Calculated properties

| compound | symmetry | theory | remark | result |
|---|---|---|---|---|
| Y$_2$Sc$_4$Se$_9$ | P$\bar{3}$c1, No. 165 | r2SCAN+rVV10 | - | avg. Bader charge (Y) 1.97 e; avg. Bader charge (Sc) 1.82 e; avg. Bader charge (Se) -1.25 e |
| Na$_2$TlPbCl$_6$ | R3, No. 146 | r2SCAN+rVV10 shifted to the HSE06 gap | - | n$_o$(589 nm) 1.68; refractive index for 589 nm light polarised parallel to the c-axis 1.61 |
| Ga$_2$P$_3$O$_9$F$_3$ | P6$_3$/m, No. 176 | r2SCAN meta-GGA | - | conduction-band density-of-states effective mass 0.56 m_e; effective DOS N$_c$ (T = 300 K) 1e+19 cm⁻³; energy separation to the next conduction band 1.20 eV; m$_h$* 25 m_e; hole density-of-states effective mass 20 m_e; valence-band effective DOS at room temperature 2.3e+21 cm⁻³ |
| Sc5Cu2Te | I4/mcm | r2SCAN meta-GGA | - | Sc–Cu nearest-neighbor distance 2.69 Å; Sc–Te nearest-neighbor distance 2.97 Å |
| Fe$_4$Co$_3$ | C2/m, No. 12 | r2SCAN meta-GGA | - | number of 3d electrons per iron atom in filled states 6.7; centroid of the occupied Fe 3d PDOS (E$_F$ = 0) -3.08 eV; number of 3d electrons per cobalt atom in filled states 7.8; centroid of the occupied Co 3d PDOS (E$_F$ = 0) -2.96 eV |
| Na$_4$Ag$_3$Br$_8$ | C2/m, No. 12 | r2SCAN+rVV10 | - | ω$_p$ 1.73 eV; rms Fermi velocity ⟨v_F²⟩^(1/2) 2.47 ×10⁵ m/s; resistivity–mean free path product (ρλ) 46.6 ×10⁻¹⁶ Ω m²; lowest Drude plasma frequency 1.47 eV; largest principal value of ω$_p$ 1.99 eV; product of bulk resistivity and mean free path (ρ$_{0λ}$) along the optimal axis 36.0 ×10⁻¹⁶ Ω m² |
| Cu$_2$Sc$_2$O$_5$ | Pna2$_1$, No. 33 | r2SCAN meta-GGA | - | pressure derivative of the band gap 3.4 meV/GPa; theoretical ∂E$_g$/∂(ln V) -0.53 eV; theoretical V(∂E$_g$^dir/∂V) -0.50 eV; relative change in magnetic moment per unit volumetric strain, (dM/M)/(dV/V) 0.10; incompressibility K 155 GPa |
| EuGeSbO$_6$ | P312, No. 149 | r2SCAN meta-GGA | - | abs(C$_Q$) for Sb 57.9 MHz; highest-frequency Sb NQR line 17.4 MHz; oxygen electric field gradient (V$_{zz}$) -8.60 ×10²¹ V/m²; quadrupole asymmetry parameter for oxygen 0.62; abs(C$_Q$) for O 5.32 MHz; highest-frequency O NQR line 1.50 MHz |
| Mn$_2$CoPt$_5$ | Pbam, No. 55 | r2SCAN meta-GGA | - | number of 3d electrons per manganese atom in filled states 5.5; centroid of the occupied Mn 3d PDOS (E$_F$ = 0) -2.91 eV; number of 3d electrons per cobalt atom in filled states 7.6; centroid of the occupied Co 3d PDOS (E$_F$ = 0) -2.58 eV; number of 5d electrons per platinum atom in filled states 9.0; centroid of the occupied Pt 5d PDOS (E$_F$ = 0) -3.49 eV |
| Ti$_2$Ni$_2$Al | P4$_2$/mnm, No. 136 | r2SCAN meta-GGA | metallic, and in good metals electrons carry most of the heat | B/G ratio 2.49; longitudinal sound velocity 6.57 km/s; sound velocity v$_T$ (shear mode) 3.36 km/s; average sound velocity 3.77 km/s; Θ$_D$ 468 K; κ$_L$,min 1.3 W/m-K |
| SrNi2F6 | P-31m | r2SCAN+U | - | single-crystal elastic constant C11 122 GPa; single-crystal elastic constant C12 67.1 GPa; single-crystal elastic constant C13 62.2 GPa; single-crystal elastic constant C33 92.8 GPa; single-crystal elastic constant C44 41.1 GPa; single-crystal elastic constant C15 12.9 GPa |
| BaAu$_2$Sn$_2$ | P4/nmm, No. 129 | r2SCAN meta-GGA | - | number of 5p electrons per barium atom in filled states 6.0; centroid of the occupied Ba 5p PDOS (E$_F$ = 0) -13.69 eV; number of 5d electrons per gold atom in filled states 9.7; centroid of the occupied Au 5d PDOS (E$_F$ = 0) -4.82 eV; number of 5s electrons per tin atom in filled states 1.7; centroid of the occupied Sn 5s PDOS (E$_F$ = 0) -7.24 eV |